First-principles data

Compound, Space group, System, Theory, Result
Hg₂MgS₃, "Imm2, orthorhombic", Niᵢ center, "the study of a defect (r2SCAN+rVV10, against HSE06's band edges)", ΔEf of the defect at midgap under optimal growth conditions for its formation 1.19 eV; midgap interstitial formation energy E_form relative to the elemental phase 0.65 eV
Sc₂Se₃, "Fddd, orthorhombic", Mn_Sc center, "the study of a defect (r2SCAN, against HSE06's band edges)", ΔEf of the defect at midgap under optimal growth conditions for its formation 0.25 eV; defect formation energy at mid-gap on the lowest-energy site under the most favorable growth conditions 0.17 eV
Mo₂MgO₇, "P2₁/c, monoclinic", Cuᵢ center, "the study of a defect (r2SCAN, against HSE06's band edges)", ΔEf of the defect at midgap under optimal growth conditions for its formation 0.45 eV; midgap interstitial formation energy E_form relative to the elemental phase 0.05 eV
Sc3Ga5O12, Ia-3d, V on Sc's site, "the study of a defect (r2SCAN, against HSE06's band edges)", ΔEf of the defect at midgap under optimal growth conditions for its formation 0.70 eV; defect formation energy at mid-gap on the lowest-energy site under the most favorable growth conditions 0.70 eV
AgHg2AlS4, I-42m, Li on Al's site, "the study of a defect (r2SCAN, against HSE06's band edges)", ΔEf of the defect at midgap under optimal growth conditions for its formation 1.55 eV
niningerite (MgS), -, N_S center, "the study of a defect (r2SCAN, against HSE06's band edges, with one trapped carrier's self-interaction removed)", ΔEf of the defect at midgap under optimal growth conditions for its formation 1.08 eV
Hf3GeO8, I-42m, interstitial Zn, "the study of a defect (r2SCAN, against HSE06's band edges)", ΔEf of the defect at midgap under optimal growth conditions for its formation 3.74 eV; midgap interstitial formation energy E_form relative to the elemental phase 3.17 eV
alpha-PtO2, P-3m1, Cr on Pt's site, "the study of a defect (r2SCAN+rVV10, against HSE06's band edges)", ΔEf of the defect at midgap under optimal growth conditions for its formation 1.06 eV